Computed values

clean (001) face of HfO2 in the monoclinic phase, surface Hf atom (bonded to 5 O, and to S of the adsorbate; 0.8 Å below the adsorbate-free surface's top heavy atom) beside reacted EtSH (split into C2H5S (on Hf) and H (on O)), adsorbed at a surface density of 0.95 × 10¹⁴ per cm²
functional: HSE06 ΔSCF on r2SCAN+rVV10 geometries
remark: its lab check passed, but had no case like this; the surface is metastable, as it has a lower form; other products may be lower; less sure for a transition metal in a compound
core-level Hf 4f7/2 binding-energy shift (relative to the substrate's own line): -0.17 eV